First-principles data

Crystal & Case & Functional & Cl-B Mayer bond order (additional bond between the two reactants) & Total Hirshfeld charge on the first reactant's atoms [e] \\
\hline
the reactant complex of the gas-phase ligand exchange Ti(CH3)Cl3 + BH3 → TiHCl3 + BH2CH3 & singlet & ωB97X-D3(BJ) & 0.85 & 0.10 \\